According to r2SCAN+rVV10, cation-codoped polar orthorhombic HfO2 containing Ca (6.25% of cation sites) and Mo (6.25% of cation sites) (zero stress, single Hf28Ca2Mo2O64 SQS, single domain, axis 1 ∥ long axis, axis 3 ∥ P (fluorite reference)) (remark: not checked against measurements) has an elastic constant C11 of 350 GPa, an elastic constant C22 of 382 GPa, an elastic constant C33 of 375 GPa, an elastic constant C23 of 123 GPa, an elastic constant C13 of 102 GPa and an elastic constant C12 of 131 GPa.